Computed values

At the ωB97X-D3(BJ) level, gaseous GeHMe2Cl⁻ (doublet, anion of: chlorodimethylgermane) (remark: the ion is at best metastable) shows a ∠C–Ge–H of 102 deg and a ∠Cl–Ge–H of 157 deg.
At the B2GP-PLYP-D3(BJ)//ωB97X-D3(BJ) level, gaseous MoF2(NH2)⁻ (triplet, anion of: amidodifluoromolybdenum) (remark: the singlet is spin-contaminated, so the true gap is probably about twice this; a ground state's spin is unsure; spin-contaminated) shows a relative electronic energy of the singlet (triplet = 0) of 0.32 eV.
At the CCSD(T)//ωB97X-D3(BJ) level, the gas-phase dissociative ionization e⁻ + BH2(NEtMe) → BH(NEtMe) + H⁺ + 2 e⁻ (remark: not checked against measurements) shows a thermochemical onset at 0 K of 18.12 eV.
At the harmonic transition-state theory on optB88-vdW//rev-vdW-DF2 level, the reaction Ni(iPr-amd)2* → Ni(CH3CH(CH2)NC(CH3)NCH(CH3)CH3)(iPr-amd)* + H* on Al/Ni-terminated NiAl(110) (iPr-amd: N,N'-diisopropylacetamidinate) (remark: the same calculation in rev-vdW-DF2 missed its lab check on barriers) shows a log10 k<sub>f</sub>(200 °C) in s⁻¹ of 2.6, a log10 k<sub>f</sub>(300 °C) in s⁻¹ of 4.4, a log10 k<sub>f</sub>(400 °C) in s⁻¹ of 5.7, a base-10 logarithm of the per-site reverse rate constant in s⁻¹ at 300 °C and unit coverages of -2.2 and a log10 of the reactive sticking probability at 300 °C of 0.0.
According to ωB97M-V//r²SCAN+rVV10, the reaction O-H* + Hf(NMe2)4 → O-Hf(NMe2)3* + HNMe2 (first ligand exchange) on hydroxylated monoclinic HfO<sub>2</sub>(-111) with 2.3×10¹⁴ cm⁻² terminal and 2.3×10¹⁴ cm⁻² bridging OH groups (slab model with a 1.31 nm² lateral cell) (remark: r2SCAN+rVV10 missed its lab check on barriers) has an E<sub>a</sub> from the adsorbed state of 0.12 eV, a transition-state energy relative to the separated reactants of -3.22 eV and an E<sub>a</sub>,rev (from adsorbed products) of 0.40 eV.
At the B2GP-PLYP-D3(BJ)//ωB97X-D3(BJ) level, the gas-phase dissociative ionization e⁻ + SiPhF3 → SiPhF2 + F⁺ + 2 e⁻ (remark: not checked against measurements) shows a thermochemical onset at 0 K of 24.31 eV.
According to rev-vdW-DF2, an ordered monolayer of C6H6O (R-OH → RO* + H*, R = phenyl, H* on a surface anion) on clean α-Al<sub>2</sub>O<sub>3</sub>(0001) surface (packing density 3.41 molecules/nm², 2 per supercell) has an average number of molecule–surface bonds of 1.5 per molecule, an average adsorbate–substrate bond length d(O–Al) of 1.76 Å and an adsorbate carbon to surface aluminum bond length of 2.24 Å.
According to a collision-limit estimate on CCSD(T)//PBE0-D3(BJ), the gas-phase reaction Al(nPr)3 → Al(nPr)2 + nPr (remark: not checked against measurements) has a maximum possible log10 k∞ at 200 °C, k∞ in s⁻¹ of -15.0, a maximum possible log10 k∞ at 300 °C, k∞ in s⁻¹ of -8.7 and a maximum possible log10 k∞ at 400 °C, k∞ in s⁻¹ of -4.2.
At the r²SCAN-D4//ωB97X-D3(BJ) level, the process PH<sub>2</sub>(CF<sub>3</sub>)(g) + e⁻ → PH(CF<sub>3</sub>)⁺(g, rearranged) + H(g) + 2e⁻ (remark: not checked against measurements) shows a thermochemical onset at 0 K of 11.70 eV.
At the PBEsol on r²SCAN geometries level, Cr on Ag's site at the top of the slip by 1/6[11-2] on (111) in Ag (Fm-3m) (remark: not checked against measurements) shows a ΔE<sub>seg</sub> (site adjacent to the fault plane, nearest position, negative = segregation favored) of 0.023 eV and a minimum segregation energy among sites near the fault, negative if attractive of 0.002 eV.
At the HSE06-D3(BJ) on r²SCAN+rVV10 geometries level, antiparallel 2L PtS<sub>2</sub> at the AbC AcB → AbC BaC sliding midpoint (P<sub>⊥</sub> = 8 GPa, sites bottom → top, anions uppercase) (remark: not checked against measurements; sensitive to the layer spacing, which this method didn't relax) shows a relative energy (enthalpy) vs. AbC AcB stacking of 93.40 meV per unit cell.
According to HSE06 on r²SCAN geometries, a Zn atom (bonded to 4 O; 3.00 Å from the defect) at an O vacancy holding one H (charge -1; as H on metal; the missing O was bonded to 2 In and 2 Zn; nearest metals In at 1.3 Å, In at 1.7 Å, In at 2.8 Å, Zn at 3.8 Å and Ga at 3.8 Å) in amorphous In-Ga-Zn oxide (In:Ga:Zn = 3:1:2) (remark: such values missed their lab check; a learned potential made the glass; metals trap two of the electrons, and in HSE06 such forms are almost never as stable as charge +1) has a ⁶⁷Zn C_Q of -10.7 MHz.
According to CCSD(T)//PBE0-D3(BJ), the gas-phase reaction RuCp2 + HF → RuCpF + CpH (remark: not checked against measurements) has a reaction enthalpy at 298 K of 269.6 kJ mol⁻¹.
At the PBEsol level, interstitial C at the coincidence interface of Pnma NiSi(010) with Ta-terminated WC-type TaN(0001) (one solute atom per 1.42 nm², matched at 5:19 surface cells, rotated by 7.4°, TaN strained by 3.5% and -3%) (remark: the same calculation in r2SCAN missed its lab check; an idealized interface, with no sites tried inside the TaN; the conductor would break within itself first) shows a change in Griffith work of interfacial separation per solute atom (Rice-Wang, negative if embrittling), solute on the TaN fracture surface of -0.59 eV.
At the HSE06 on r²SCAN+rVV10 geometries level, wurtzite GaN with Gd on 8.33% of the cation sites ((0001) film at 0% biaxial strain, one quasi-random Ga44Gd4N48 cell, lowest unconstrained path found for polarization reversal in 48 formula units) (remark: not checked against measurements) shows a polarization switching barrier of 91.6 meV per formula unit.
At the HSE06 level, Se-site I in GeAsSe (Pnna) (remark: this method missed its lab check) shows a q<sub>max</sub> (stable charge states) of 1 e and a lowest stable net charge of -1 e.